HSE06-D3(BJ)//r2SCAN+rVV10 gives the reaction Zr* + 4 F* + 2 Zn(C2H5)2(g) → Zr vacancy + ZrF2(C2H5)2(g) + 2 ZnF(C2H5)(g) at a top Zr atom (originally bonded to 6 F) on β-phase ZrF4(100) (in-plane supercell area: 1.54 nm2) (remark: r2SCAN+rVV10 missed its lab check on which materials etch) an overall energy of reaction per atom etched of 5.45 eV.
rev-vdW-DF2//r2SCAN+rVV10 predicts that the reaction Ga* + 3 F* + 3 Hhfac(g) → Ga vacancy + Ga(hfac)3(g) + 3 HF(g) at a top Ga atom (originally bonded to 3 F and 2 O) on fluorinated β-Ga2O3(010), with 11.6 F per nm² (1.37 nm² cell) (remark: r2SCAN+rVV10 missed its lab check on which materials etch; the surface is metastable, as it has a lower form) has an overall energy of reaction per atom etched of 2.79 eV.
r2SCAN+rVV10 gives the reaction Al* + 3 F* + 2 HBr(g) → Al vacancy + AlFBr2(g) + 2 HF(g) at a top Al atom (originally bonded to 3 F and 3 O) on fluorinated α-Al2O3(0001), with 10.2 F per nm² (in a rebuilt form of the surface, 1.37 nm² cell) (remark: this method missed its lab check on which materials etch; the starting site has a lower form; the surface has many rebuilt forms, and lower ones may exist) an overall energy of reaction per atom etched of 5.17 eV.
rev-vdW-DF2//r2SCAN+rVV10 predicts that the reaction In* + 3 F* + 2 SiH4(g) → In vacancy + InH2F(g) + 2 SiH3F(g) at a top In atom (originally bonded to 6 F) on InF3(01-12) (1.17 nm² cell) (remark: r2SCAN+rVV10 missed its lab check on which materials etch) has an overall energy of reaction per atom etched of 2.60 eV.
RPBE//r2SCAN+rVV10 gives the reaction Sr* + 2 F* + 2 H(Me2amd)(g) → Sr vacancy + Sr(Me2amd)2(g) + 2 HF(g) (Me2amd = N,N'-dimethylacetamidinate) at a top Sr atom (originally bonded to 7 F) on SrF2(111) facet (in-plane supercell area: 1.29 nm2) (remark: r2SCAN+rVV10 missed its lab check on which materials etch) an overall energy of reaction per atom etched of 6.15 eV.
RPBE//r2SCAN+rVV10 predicts that the reaction Ga* + 3 F* + Si(CH3)3(OCH3)(g) → Ga vacancy + GaF2(OCH3)(g) + SiF(CH3)3(g) at a top Ga atom (originally bonded to 5 F) on GaF3(01-12) at its fivefold site (2.01 nm² cell) (remark: r2SCAN+rVV10 missed its lab check on which materials etch) has an overall energy of reaction per atom etched of 1.92 eV.
ωB97M-V//r2SCAN+rVV10 predicts that the reaction Zn* + 2 F* + CH3COOH(g) → Zn vacancy + ZnF(CH3COO)(g) + HF(g) at a top Zn atom (originally bonded to 4 F and 1 O) on surface-fluorinated wurtzite ZnO(10-10), θ(F) = 11.9 nm⁻² (in-plane supercell area: 1.34 nm2) (remark: r2SCAN+rVV10 missed its lab check on which materials etch; the surface is metastable, as it has a lower form) has an overall energy of reaction per atom etched of 2.46 eV.
RPBE//r2SCAN+rVV10 predicts that the reaction Al* + 3 F* + 3 CH4(g) → Al vacancy + Al(CH3)3(g) + 3 HF(g) at a top Al atom (originally bonded to 4 F and 2 O) on glassy AlOF (on a reconstructed surface, cell area 1.39 nm²) (remark: r2SCAN+rVV10 missed its lab check on which materials etch; one site of one small amorphous model) has an overall energy of reaction per atom etched of 8.65 eV.
ωB97M-V//r2SCAN+rVV10 predicts that the reaction Zr* + 4 F* + 2 H(Me2amd)(g) → ZrF2(Me2amd)2(g) + 2 HF(g) (Me2amd = N,N'-dimethylacetamidinate) at the added Zr atom (originally bonded to 6 F) on β-ZrF4(100) with one added ZrF4 unit (1.54 nm² cell) (remark: r2SCAN+rVV10 missed its lab check on which materials etch) has an overall energy of reaction per atom etched of 2.78 eV.
HSE06-D3(BJ)//r2SCAN+rVV10 predicts that the reaction Hf* + 4 F* + 2 HCl(g) → Hf vacancy + HfF2Cl2(g) + 2 HF(g) at a top Hf atom (originally bonded to 6 F) on glassy HfF4 (in-plane supercell area: 1.39 nm2) (remark: r2SCAN+rVV10 missed its lab check on which materials etch; one site of one small amorphous model) has an overall energy of reaction per atom etched of 2.97 eV.
rev-vdW-DF2//r2SCAN+rVV10 predicts that the reaction Hf* + 4 F* + 4 Hhfac(g) → Hf vacancy + Hf(hfac)4(g) + 4 HF(g) at a top Hf atom (originally bonded to 5 F and 1 O) on a-HfO2 with 6.7 F/nm² (in-plane supercell area: 1.19 nm2) (remark: r2SCAN+rVV10 missed its lab check on which materials etch; one patch of a glass that a learned potential made; the surface is metastable, as it has a lower form) has an overall energy of reaction per atom etched of 3.11 eV.
r2SCAN+rVV10 predicts that the etch reaction LaF3(s) + TMEDA(g) → LaF3(TMEDA)(g) (TMEDA = tetramethylethylenediamine) of bulk LaF3 (P-3c1) has an overall energy of reaction per atom etched of 2.75 eV.
RPBE//r2SCAN+rVV10 predicts that the reaction Mn* + 2 Cl* + 2 pyridine(g) → Mn vacancy + MnCl2(py)2(g) (py = pyridine) at a top Mn atom (originally bonded to 5 Cl) on MnCl2(10-14) (1.58 nm² cell) (remark: not checked against measurements) has an overall energy of reaction per atom etched of -0.40 eV.
RPBE//r2SCAN+rVV10 gives the etch reaction Mo(s) + CO(g) → Mo(CO)(g) of bulk Mo (Im-3m) (remark: only r2SCAN+rVV10 has a lab check's verdict) an overall energy of reaction per atom etched of 4.75 eV.
HSE06-D3(BJ)//r2SCAN+rVV10 predicts that the reaction Sn* + 4 F* + 2 HCl(g) → Sn vacancy + SnF2Cl2(g) + 2 HF(g) at a top Sn atom (originally bonded to 5 O and 1 F) on fluorinated rutile SnO2(110) slab with 9.3 surface F per nm² (in-plane supercell area: 1.29 nm2) (remark: r2SCAN+rVV10 missed its lab check on which materials etch; sensitive to the slab's thickness) has an overall energy of reaction per atom etched of 4.77 eV.
r2SCAN+rVV10 gives the reaction Sc* + 3 F* + 2 Al(CH3)3(g) → Sc vacancy + ScF(CH3)2(g) + 2 AlF(CH3)2(g) at a top Sc atom (originally bonded to 5 F) on fivefold site on the (100) surface of ScF3 (in-plane supercell area: 1.62 nm2) (remark: this method missed its lab check on which materials etch; the vacancy's form may be peculiar to r2SCAN+rVV10) an overall energy of reaction per atom etched of 6.45 eV.
RPBE//r2SCAN+rVV10 predicts that the etch reaction NiCl2(s) + 2 H2(g) → NiH2(g) + 2 HCl(g) of bulk NiCl2 (R-3m) (remark: only r2SCAN+rVV10 has a lab check's verdict; another spin state is close in energy) has an overall energy of reaction per atom etched of 3.73 eV.
rev-vdW-DF2//r2SCAN+rVV10 predicts that the reaction Zr* + 4 Hhfac(g) → Zr vacancy holding 4 H + Zr(hfac)4(g) at a top Zr atom (originally bonded to 6 O) on clean m-ZrO2(-111) (in-plane supercell area: 1.33 nm2) (remark: r2SCAN+rVV10 missed its lab check on which materials etch) has an overall energy of reaction per atom etched of -2.63 eV.
rev-vdW-DF2//r2SCAN+rVV10 predicts that the etch reaction MgCl2(s) + 2 pyridine(g) → MgCl2(py)2(g) (py = pyridine) of solid MgCl2 (R-3m) (remark: only r2SCAN+rVV10 has a lab check's verdict) has an overall energy of reaction per atom etched of -0.10 eV.
ωB97M-V//r2SCAN+rVV10 gives the etch reaction AlF3(s) + 2 CO(g) → AlF3(CO)2(g) of solid AlF3 (R-3c) (remark: only r2SCAN+rVV10 has a lab check's verdict) an overall energy of reaction per atom etched of 2.28 eV.
RPBE//r2SCAN+rVV10 gives the etch reaction ZnF2(s) + 2 H(Me2amd)(g) → Zn(Me2amd)2(g) + 2 HF(g) (Me2amd = N,N'-dimethylacetamidinate) of solid ZnF2 (P42/mnm) (remark: only r2SCAN+rVV10 has a lab check's verdict) an overall energy of reaction per atom etched of 1.60 eV.
ωB97M-V//r2SCAN+rVV10 predicts that the reaction Y* + 3 F* + 3 HCl(g) → Y vacancy + YCl3(g) + 3 HF(g) at a top Y atom (originally bonded to 8 F) on YF3(010) facet (in-plane supercell area: 1.66 nm2) (remark: r2SCAN+rVV10 missed its lab check on which materials etch) has an overall energy of reaction per atom etched of 6.77 eV.
ωB97M-V//r2SCAN+rVV10 gives the reaction Mg* + 2 HCl(g) + CO(g) → Mg vacancy holding 2 H + MgCl2(CO)(g) at a top Mg atom (originally bonded to 5 O) on clean (100) surface of MgO (in-plane supercell area: 1.41 nm2) (remark: not checked against measurements) an overall energy of reaction per atom etched of 0.68 eV.
RPBE//r2SCAN+rVV10 predicts that the etch reaction MgF2(s) + TMEDA(g) → MgF2(TMEDA)(g) (TMEDA = tetramethylethylenediamine) of solid MgF2 (P42/mnm) (remark: only r2SCAN+rVV10 has a lab check's verdict) has an overall energy of reaction per atom etched of 1.38 eV.